hybrid DFT (HSE06) run on Nb3AlC (Cmcm), neutral Al-on-Nb antisite (15-fold site), 30-atom cell, from the pure elements (remark: doubtful: it includes the strain energy of another functional's geometry) finished: formation energy E_f = 1.6 eV
DFT (r2SCAN) run on HfTiNi2 (R-3m), (11-20) facet, 8.3 Å film finished: average distance from each atom to its closest neighbor = 2.453 Å, geometric slab thickness excluding atomic radii = 6.245 Å, shortest nearest-neighbor distance = 2.363 Å
PET-MAD-S 1.6 (machine-learned potential) run on LaPd4B (P6/mmm), neutral Pd vacancy (6-fold site), 36-atom cell, from the pure elements finished: formation energy E_f = 1.5 eV
SOGGA run on Ca2CuO3 (Immm), P dopant on a Cu site, 1 in 5 (remark: doubtful: it includes the strain energy of another functional's geometry) finished: ΔE_sub = -1.8 eV
hybrid DFT (HSE06) run on WRuNi2 (P4/mmm) finished: density of states within about 0.4 eV of the Fermi energy = 0.509 states/eV per atom, Voigt–Reuss–Hill shear modulus = 137.9 GPa, Hill Young's modulus EH = 357.8 GPa, elastic constant C11 = 434.1 GPa, elastic constant C12 = 269.8 GPa, elastic constant C13 = 210.7 GPa
WC run on RbMgBi (P4/nmm), (100) surface, 7.4 Å film finished: IP = 3.4 eV
DFT (PBEsol) run on Sc2S2BrI, sheet (remark: doubtful) finished: IP = 6.1 eV
hybrid DFT (HSE06) run on BaGeP2 (I-42d), neutral Ge-on-P antisite, 32-atom cell, from the pure elements (remark: doubtful: it includes the strain energy of another functional's geometry) finished: formation energy E_f = 1.6 eV
rVV10 run on Hf2ZrS4Se2 (C2) finished: mean atomic volume = 24 A^3/atom
r2SCAN-L run on V4InC2Sb (P-6m2), Ta dopant on a vanadium site (site 2 of 2), 1 in 16 finished: density of states within about 0.4 eV of the Fermi energy = 0.772 states/eV per atom
mBEEF run on full-Heusler YPd2Sn, (110) facet, 9.5 Å film finished: density of states within about 0.2 eV of the Fermi energy = 0.587 states/eV per atom
SCAN+rVV10 run on ZrTeSe4 (P2/m), Hf dopant on a Zr site, 1 in 4 finished: threshold energy for strong absorption (10 per micrometer) = 1.418 eV, reflectance (589 nm) = 47.11 %, refractive index at a wavelength of 589 nm = 3.898, extinction coefficient κ (λ = 589 nm) = 2.343, refractive index at a wavelength of 193 nm = 1.250, extinction coefficient κ (λ = 193 nm) = 1.657
MACE-MPA-0 (machine-learned potential) run on orthorhombic InS (Pnnm), Mg substituting for In, 1 in 16 finished: ΔE_sub = -0.7 eV
HISS+SOC run on ZrSnO4 (I-4m2), (100) facet, 5.9 Å film finished: calculated minimum vertical band gap = 4.981 eV
hybrid DFT (HSE06) run on Ga6AlP3As4 (Cm), Ti substituting for Ga (site 3 of 6), 1 in 18 (remark: doubtful: it includes the strain energy of another functional's geometry) finished: ΔE_sub = 0.5 eV
MACE-MPA-0 (machine-learned potential) run on LaBiPbSnO6 (R3) (remark: doubtful: the cell and its end members may not have kept one structure) finished: mixing enthalpy with respect to R3 La2PbSnO6 and R3 Bi2PbSnO6 = -5.609 meV per atom